First-principles data

SiH3N(CH3)2 adsorbed on Si-terminated NiSi2(111) precovered with 3.5 N(CH3)2 per nm², 1.15 nm² cell by rev-vdW-DF2 -> adsorbate C–N bond length 1.46 Å, adsorbate N–Si bond length 1.73 Å, longest intra-adsorbate Si-H bond length 1.50 Å
SiH3N(CH3)2 on silicon-terminated tetragonal MoSi2(112) with a pre-existing PF3 coverage of 4.0 per nm², slab cell with a surface area of 1.24 nm² by rev-vdW-DF2 (remark: the surface itself rearranges; the layer rearranges into a lower form than its reference; an adsorbed state may be short-lived; the layer has a lower arrangement that the search missed; the search may have missed a lower arrangement of the layer) -> adsorbate C–N bond length 1.46 Å, adsorbate N–Si bond length 1.70 Å, longest intra-adsorbate Si-H bond length 1.58 Å